Q: What does WC give for CaPdBr5 (space group C2/c)?
A: The mean density of states in a window of roughly ±0.4 eV centred on EF is 0.147 states/eV per atom.

Task: estimate the DFT-LDA result for Ga4Al2N5Sb (space group P3m1).
Answer: mean density of states in a window of roughly ±0.4 eV centred on EF 0.098 states/eV per atom

Q: What does r2SCAN-L give for ScZrGe2As2 (space group P4mm)?
A: The mean density of states in a window of roughly ±0.4 eV centred on EF is 0.533 states/eV per atom.

Task: estimate the SCAN+rVV10 result for HfZr3Nb2N6 (space group P-6m2).
Answer: mean density of states in a window of roughly ±0.4 eV centred on EF 0.334 states/eV per atom

Q: What does DFT-LDA give for TaTiN2 (space group P-62m)?
A: The mean density of states in a window of roughly ±0.4 eV centred on EF is 0.572 states/eV per atom.

Q: What does r²SCAN give for In3Ga3NPSb4 (space group Pmm2)?
A: The mean density of states in a window of roughly ±0.4 eV centred on EF is 0.119 states/eV per atom and the highest Γ-point phonon frequency of the simulation cell is 515.4 cm⁻¹.

Task: estimate the DFT-LDA result for BaSrMg4Au2Ag2 (space group Amm2).
Answer: mean density of states in a window of roughly ±0.4 eV centred on EF 0.509 states/eV per atom and ΔH_mix relative to BaMg2AuAg (I4mm) and SrMg2AuAg (I4mm) 3.367 meV per atom

Task: estimate the WC result for rock-salt InN.
Answer: mean density of states in a window of roughly ±0.4 eV centred on EF 0.210 states/eV per atom

Q: What does GGA-PBEsol give for Ba4MgZn3Al2 (space group Cm)?
A: The mean density of states in a window of roughly ±0.4 eV centred on EF is 0.704 states/eV per atom, the shear modulus (VRH average) is 15.25 GPa, the VRH-averaged elastic modulus E is 38.92 GPa, the highest Γ-point phonon frequency of the simulation cell is 289.3 cm⁻¹, the ΔH_mix relative to Ba2Zn2Al (Immm) and Ba2Mg2Al (Immm) is 4.005 meV per atom and the Poisson's ratio from the Hill-averaged bulk and shear moduli is 0.276.

Task: estimate the optB88-vdW result for Ti3C2Ge (space group P63/mmc).
Answer: mean density of states in a window of roughly ±0.4 eV centred on EF 0.334 states/eV per atom

Task: estimate the rVV10 result for VMo2TaS8 (space group Pmm2) (applied [010]–[100] shear of +4.5%).
Answer: mean density of states in a window of roughly ±0.4 eV centred on EF 0.547 states/eV per atom, ΔE vs. the undeformed cell 1.006 meV per atom and shearing stress (τ) 0.322 GPa

Q: What does DFT-LDA give for ordered GeAs0.75P0.25 (space group I4mm)?
A: The mean density of states in a window of roughly ±0.4 eV centred on EF is 0.260 states/eV per atom and the ΔH_mix relative to GeP (I4mm) and GeAs (I4mm) is 9.773 meV per atom.

Q: What does HISS give for TiTe (space group Pnma) (constrained to the ZrTe lattice)?
A: The mean density of states in a window of roughly ±0.4 eV centred on EF is 0.203 states/eV per atom.

Q: What does HSE give for Ga4In2N2Sb3As (space group P1)?
A: The mean density of states in a window of roughly ±0.4 eV centred on EF is 0.032 states/eV per atom and the ΔH_mix relative to Ga2InNSb2 (Imm2) and Ga2InNAs2 (Imm2) is 13.20 meV per atom.

Q: What does GGA-PBEsol give for YMn2Si2 (space group Fmmm) (remark: doubtful: it relaxed to a cell whose proportions differ from the given one's by over 8%)?
A: The mean density of states in a window of roughly ±0.4 eV centred on EF is 0.618 states/eV per atom, the spin polarisation in the vicinity of the Fermi level is -6.01 % and the maximum atom-resolved spin moment is 1.749 μ_B.
Experiment gives YMn2Si2 (I4/mmm) an ordered moment of 2.4 μB (for Mn).

Q: What does HSE06+D3(BJ) give for Hf2SnPtSe8 (space group P2/m) (+2.4% uniaxial strain along [100])?
A: The mean density of states in a window of roughly ±0.4 eV centred on EF is 0.108 states/eV per atom, the ΔE vs. the undeformed cell is 3.255 meV per atom and the axial stress under uniaxial loading (tensile positive) is 1.875 GPa.

Q: What does GGA-PBEsol give for Sr3CaAg6In2 (space group Pm)?
A: The mean density of states in a window of roughly ±0.4 eV centred on EF is 0.544 states/eV per atom, the highest Γ-point phonon frequency of the simulation cell is 156.4 cm⁻¹ and the ΔH_mix relative to Sr2Ag3In (Cm) and Ca2Ag3In (Cm) is 2.816 meV per atom.

Q: What does r²SCAN give for Ca2RuPtO6 (space group C2/m)?
A: The mean density of states in a window of roughly ±0.4 eV centred on EF is 0.130 states/eV per atom, the spin polarisation in the vicinity of the Fermi level is -64.92 %, the maximum atom-resolved spin moment is 1.509 μ_B and the ΔH_mix relative to CaPtO3 (Cmcm) and CaRuO3 (Cmcm) is -27.12 meV per atom.

Q: What does GGA-PBEsol give for MnVCo6Si4 (space group C2/m) (on the lattice of MnVCo6Ga4)?
A: The mean density of states in a window of roughly ±0.4 eV centred on EF is 0.738 states/eV per atom, the spin polarisation in the vicinity of the Fermi level is 3.63 % and the maximum atom-resolved spin moment is 3.177 μ_B.

Q: What does r²SCAN give for ordered ZrSi0.5Ge0.5 (space group Pmn2_1)?
A: The mean density of states in a window of roughly ±0.4 eV centred on EF is 0.284 states/eV per atom, the highest Γ-point phonon frequency of the simulation cell is 344.6 cm⁻¹ and the ΔH_mix relative to ZrSi (Pnma) and ZrGe (Pnma) is 9.650 meV per atom.

Task: estimate the r²SCAN result for Pt2Pd3Cu (space group P4/mmm).
Answer: mean density of states in a window of roughly ±0.4 eV centred on EF 1.283 states/eV per atom

Task: estimate the HSE result for CaCdCu4O6 (space group Pmm2).
Answer: mean density of states in a window of roughly ±0.4 eV centred on EF 0.201 states/eV per atom

Q: What does r²SCAN give for modified-fluorite RuO2?
A: The mean density of states in a window of roughly ±0.4 eV centred on EF is 0.518 states/eV per atom.

Q: What does r2SCAN+D3(BJ)-ATM give for CaSrAu4 (space group C2/m)?
A: The mean density of states in a window of roughly ±0.4 eV centred on EF is 0.317 states/eV per atom.